formula & case & method & remark & result \\
\hline
Si3N4(0001) (β phase, NH2: 6.0 nm⁻², NH: 6.0 nm⁻²) & N atom (in C4H12N2Sb; bonded to 2 C and Sb; one of 2 alike) of the adsorbed product of the step N-H* + Sb(NMe2)3 → N-Sb(NMe2)2* + HNMe2, coverage 0.67 per nm² & HSE06 ΔSCF on r2SCAN+rVV10 geometries & its lab check passed, but had no case like this; the product may have lower forms; less sure, as electrons probably drifted into a level that the hole pulls down & BE(N 1s) relative to E_vac of the surface prior to adsorption (single-line experimental calibration) 402.25 eV; N 1s relative binding energy (substrate line set to zero) 1.81 eV \\
bare Ir(111) & N atom (bonded to C and W) of intact adsorbed W(NtBu)2(NMe2)2, coverage 0.63 per nm² & r2SCAN ΔSCF on r2SCAN+rVV10 geometries & its lab check passed, but had no case like this; a charge-transfer final state, so the main line may lie higher & N 1s BE (vs. EF, one-point calibration to experiment) 396.63 eV \\
clean (100) surface of TiN & surface N atom (bonded to 5 Ti, and to Si of the adsorbate; 0.2 Å above the adsorbate-free surface's top heavy atom) beside reacted SiH3Cl (split into SiH3 (on N and Ti) and Cl (on Ti)), coverage 0.86 per nm² & RPBE ΔSCF on r2SCAN+rVV10 geometries & its lab check passed, but had no case like this; other products may be lower & N 1s BE (vs. EF, one-point calibration to experiment) 397.58 eV; N 1s relative binding energy (substrate line set to zero) 0.36 eV \\
amorphous Al2O3 with 7.2 OH per nm² & N atom (bonded to C and Ta; accepting an H bond from O) of intact adsorbed Ta(NtBu)(NEt2)3, coverage 0.45 per nm² & r2SCAN ΔSCF on r2SCAN+rVV10 geometries & its lab check passed, but had no case like this; one small patch, and a learned potential made the glass; the surface is metastable, as it has a lower form; at best metastable, as a reacted form is lower & BE(N 1s) relative to E_vac of the surface prior to adsorption (single-line experimental calibration) 401.07 eV \\
O(2×1)/W(110) with threefold-hollow adsorption at θ_O = 0.5 & N atom (in H3N2; bonded to 2 H and N, and to W of the surface) of the adsorbed product of the step N2H4 → NHNH2* + H* (N2H4 dissociates at a bond to H), coverage 0.88 per nm² & r2SCAN ΔSCF on r2SCAN+rVV10 geometries & its lab check passed, but had no case like this; the product may have lower forms & N 1s BE (vs. EF, one-point calibration to experiment) 400.80 eV \\
hydroxylated rutile SnO2(110) with surface densities of 4.7 terminal and 4.7 bridging OH per nm² & N atom (in C4H12N2Sn; bonded to 2 C and Sn; accepting an H bond from O) of the adsorbed product of the step O-H* + O-Sn(NMe2)3* → (O)2Sn(NMe2)2* + HNMe2 (earlier: Sn(NMe2)4 binds at O-H and loses NMe2 as HNMe2), coverage 0.78 per nm² & r2SCAN ΔSCF on r2SCAN+rVV10 geometries & its lab check passed, but had no case like this; the product may have lower forms & BE(N 1s) relative to E_vac of the surface prior to adsorption (single-line experimental calibration) 404.17 eV \\
Ta2O5 (amorphous, 4.7 surface OH per nm²) & N atom (in C8H19N2Ta; bonded to C and Ta) of the adsorbed product of the step O-H* + O-Ta(NtBu)(NEt2)2* → (O)2Ta(NtBu)(NEt2)* + HNEt2 (earlier: Ta(NtBu)(NEt2)3 binds at O-H and loses NEt2 as HNEt2), coverage 0.79 per nm² & r2SCAN ΔSCF on r2SCAN+rVV10 geometries & its lab check passed, but had no case like this; one small patch, and a learned potential made the glass; the surface is metastable, as it has a lower form; the product may have lower forms & BE(N 1s) relative to E_vac of the surface prior to adsorption (single-line experimental calibration) 401.01 eV \\
bare zinc-blende ZnS(110) & N atom (bonded to 2 C, and to Zn of the surface) of intact adsorbed pyridine, coverage 0.82 per nm² & r2SCAN ΔSCF on r2SCAN+rVV10 geometries & its lab check passed, but had no case like this; less sure, as electrons probably drifted into a level that the hole pulls down & BE(N 1s) relative to E_vac of the surface prior to adsorption (single-line experimental calibration) 405.22 eV \\
p(2×2) asymmetric-dimer reconstruction of clean Ge(100) & N atom (in NH2; bonded to 2 H, and to Ge of the surface) of the adsorbed product of the step NH3 → NH2* + H* (NH3 dissociates at a bond to H), coverage 0.78 per nm² & HSE06 ΔSCF on r2SCAN+rVV10 geometries & the product may have lower forms & BE(N 1s) relative to E_vac of the surface prior to adsorption (single-line experimental calibration) 402.53 eV \\
hydroxylated bixbyite In2O3(111) substrate with 3.4 × 10¹⁴ bridging OH groups/cm² & N atom (in C4H12NSi; bonded to 2 C and Si, and to In of the surface) of the adsorbed product of the step O-H* + SiH2(NEt2)2 → O-SiH2(NEt2)* + HNEt2, coverage 0.56 per nm² & HSE06 ΔSCF on r2SCAN+rVV10 geometries & its lab check passed, but had no case like this; the product may have lower forms & BE(N 1s) relative to E_vac of the surface prior to adsorption (single-line experimental calibration) 403.14 eV \\
Si(100)-(2×1) with every dimer capped by one OH and one H, the OH groups aligned on one side of the row & N atom (in C4H12NSi; bonded to 2 C and Si; accepting an H bond from O) of the adsorbed product of the step O-H* + SiH2(NEt2)2 → O-SiH2(NEt2)* + HNEt2, coverage 0.85 per nm² & PBEsol ΔSCF on r2SCAN+rVV10 geometries & its lab check passed, but had no case like this; the surface is metastable, as it has a lower form; the product may have lower forms & BE(N 1s) relative to E_vac of the surface prior to adsorption (single-line experimental calibration) 403.57 eV \\
amorphous SiO2 surface at a coverage of 4.1 F atoms per nm² & N atom (bonded to 2 C and Hf; N-C 1.45 to 1.46 Å, N-Hf 2.09 Å) of intact adsorbed HfCp(NMe2)3, coverage 0.69 per nm² & HSE06 ΔSCF on r2SCAN+rVV10 geometries & its lab check passed, but had no case like this; one small patch, and a learned potential made the glass; the surface is metastable, as it has a lower form & BE(N 1s) relative to E_vac of the surface prior to adsorption (single-line experimental calibration) 403.35 eV \\